Simulation summary

formula; symmetry; case; method; remark; result; experimental value
In2GeSTe2; P3m1; -; PET-OMAD-S (machine-learned potential); -; formation energy -0.26 eV/atom; -
Y2LuScO6 (001); P21/c, monoclinic; 8.6 Å film; HSE06 hybrid DFT; -; ionization potential 6.43 eV; -
Ge4C; C2/m, monoclinic; -; PET-OMat-S (machine-learned potential); -; volume 18.5 Å³/atom; -
BeZnS2 (010); Cm, monoclinic; 9.0 Å film; r2SCAN meta-GGA; -; surface energy 0.57 J/m2; -
RhPt2Ga2; P-3m1; neutral Ga-on-Pt antisite, 45-atom cell, from the pure elements; r²SCAN+SOC; -; formation energy 1.45 eV; -
AgPbSeF (100); P4/nmm, tetragonal; 12.3 Å film; MS1; -; electron affinity 3.30 eV; -
Ca5In; P4/mmm, tetragonal; Pb-for-In substitution, 1 in 4; r2SCAN meta-GGA; -; density of states within about 0.4 eV of the Fermi level 0.856 states/eV per atom; -
PdAu8Zn6 (0001); R-3, rhombohedral; 10.6 Å film; DFT-LDA; doubtful: it includes the strain energy of another functional's geometry; surface energy 1.32 J/m2; -
V9W; P21/m; -; r2SCAN meta-GGA; -; density of states within about 0.4 eV of the Fermi level 1.446 states/eV per atom; -
Fr2ScInCl6; Fm-3m, cubic; neutral Cl vacancy, 30-atom cell, from the pure elements; HSE06 hybrid DFT; doubtful: it includes the strain energy of another functional's geometry; formation energy 3.75 eV; -
Pt2ZnGa2; P4/mbm; -; r2SCAN meta-GGA; -; "lattice constant a 6.959 Å; lattice constant c 3.224 Å; density 12.65 g/cm³; mean distance to the nearest neighbour 2.563 Å; shortest distance between two atoms 2.545 Å"; -
Sc4IrNiCu2; R-3m, rhombohedral; neutral Cu vacancy, 32-atom cell, from the pure elements; PET-OMAD-S (machine-learned potential); -; formation energy 0.68 eV; -
NiSnBi; R-3m, rhombohedral; -; SevenNet-l3i5 (machine-learned potential); -; volume 23.8 Å³/atom; -
YVGe; P4/nmm; -; PBEsol+DMFT; -; theoretical band gap 0.00 eV; -
ZrIBr2; Cmcm, orthorhombic; -; r²SCAN+D3(BJ); doubtful: the cell's symmetry or starting geometry may have kept it from a lower structure; density of states within about 0.4 eV of the Fermi level 0.560 states/eV per atom; -
Co2Ni3Al2; C2/m; (100) surface, 11.2 Å film; HISS; doubtful: it includes the strain energy of another functional's geometry; surface energy 1.80 J/m2; -
Cd6Se4TeS; C222, orthorhombic; -; DFT (PBEsol); doubtful: it relaxed to a cell whose proportions differ from the given one's by over 8%; electron effective mass 0.05 m_e; -
TaRh3; P63/mmc, hexagonal; -; SOGGA; -; theoretical band gap 0.00 eV; -
MoGeO4; I41md, tetragonal; neutral Ge-on-Mo antisite defect, 24-atom cell, from the pure elements; HSE06 hybrid DFT; doubtful: it includes the strain energy of another functional's geometry; formation energy 0.90 eV; -
AgPdAl3; P3m1, trigonal; -; r2SCAN meta-GGA; -; "density 5.870 g/cm³; mean distance to the nearest neighbour 2.529 Å; mean distance from Ag to its 11 nearest neighbours 2.765 Å; mean distance from Pd to its 11 nearest neighbours 2.709 Å"; -
CuInS2 (11-20); R3m, rhombohedral; 5.8 Å film; r²SCAN+D4; -; ionization potential 4.85 eV; CuInS2 (I-42d): ionisation energy 5.05 eV
MgZn3Se2TeS; Cm, monoclinic; -; HSE06 hybrid DFT; -; volume 24.5 Å³/atom; -
Bi3InTe6; Cm; Ge substituting for Bi (site 3 of 3), 1 in 9; MS0; doubtful: it includes the strain energy of another functional's geometry; substitution energy 0.79 eV; -
YSc4AlN6; Pm, monoclinic; Sn-for-Sc substitution (site 4 of 4), 1 in 16; r2SCAN meta-GGA; -; "theoretical widest gap near the Fermi level 0.819 eV; theoretical gap between filled and empty levels 0.000 eV"; -
MnSbTe; P3m1, trigonal; -; HSE06 hybrid DFT; -; "density of states within about 0.2 eV of the Fermi level 0.419 states/eV per atom; spin polarisation near the Fermi level -3.28 %; largest spin moment on one atom 3.890 μB"; -
Zr2BN (001); Cmcm, orthorhombic; 8.0 Å film; r2SCAN meta-GGA; -; surface energy 2.64 J/m2; -
Ti2InN MAX phase; -; -; r²SCAN+rVV10; -; density of states within about 0.4 eV of the Fermi level 0.496 states/eV per atom; -
La2TiN2S2; I4/mmm, tetragonal; -; SevenNet-l3i5 (machine-learned potential); -; volume 17.8 Å³/atom; -
RbCrVCl6; -; slab cut parallel to the (11-20) plane, about 9 Å thick, with Br for the outermost Cl; r2SCAN meta-GGA; -; magnetic moment 0.67 μB/atom; -
YNbAsO; P4/nmm, tetragonal; -; PBEsol+DMFT; -; "largest lasting moment of a d shell in the paramagnet 0.174 μB; largest instantaneous moment of a d shell 1.727 μB"; -
MgZr (100); P4/nmm, tetragonal; 9.2 Å film; DFT (PBEsol); -; density of states within about 0.2 eV of the Fermi level 1.056 states/eV per atom; -
Mo6ScCo17; C2; -; r2SCAN meta-GGA; -; density of states within about 0.4 eV of the Fermi level 0.956 states/eV per atom; -